{"formula": "RhAsP", "sg": "P21/c", "xc": "WC", "remark": "doubtful: it includes the strain energy of another functional's geometry", "heat of formation [eV/atom]": -0.65}
{"formula": "tetragonal Mo7Nb", "sg": "P4/mmm", "case": "molybdenum-site titanium (site 1 of 4), substitution level 1/28", "xc": "HSE", "substitution energy E_sub [eV]": -0.58}
{"formula": "PtPd12In3", "sg": "P4/mmm", "xc": "GGA-PBEsol", "density of states within about 0.4 eV of the Fermi energy [states/eV per atom]": 0.929}
{"formula": "3R-silver aluminate", "case": "silver-site cadmium, substitution level 1/7", "xc": "HSE", "remark": "doubtful: it includes the strain energy of another functional's geometry", "substitution energy E_sub [eV]": 0.69}
{"formula": "Co3Cu4Al7", "sg": "P4/mmm", "case": "Zn substituting for Al (site 1 of 4), 7.14% Zn", "xc": "GGA-PBEsol", "density of states within about 0.4 eV of the Fermi energy [states/eV per atom]": 0.363, "DOS spin polarization near E_F [%]": -1.32, "largest atomic spin magnetic moment [μB]": 0.500}
{"formula": "Ta2PdS6", "sg": "C2/m", "case": "Ge substituting for S (site 3 of 3), 1 in 18", "xc": "r2SCAN+D3(BJ)", "density of states within about 0.4 eV of the Fermi energy [states/eV per atom]": 0.221}
{"formula": "tetragonal AsGeNb", "sg": "P4/nmm", "case": "neutral germanium self-interstitial, 24 atoms per supercell", "xc": "r2SCAN+D3(BJ)", "density of states within about 0.4 eV of the Fermi energy [states/eV per atom]": 0.344}
{"formula": "CaAu10Ag2", "sg": "P-1", "case": "neutral Ag interstitial, 26-atom cell", "xc": "r²SCAN", "density of states within about 0.4 eV of the Fermi energy [states/eV per atom]": 0.264}